Computed values

CuPdAu7 [P312] by rSCAN (remark: doubtful: it includes the strain energy of another functional's geometry) → E$_{f}$ 0.0 eV atom⁻¹